Simulation summary

According to PBEsol, a single Sn atom adsorbed on Mo(100) has a distance to the nearest Mo atom (at its lowest site) of 2.79 Å, a height above the clean surface's outermost atom (at its lowest site) of 1.59 Å, a Bader charge (at its lowest site) of -0.31 e and a magnitude of its Hirshfeld spin moment (at its lowest site) of 0.00 μB.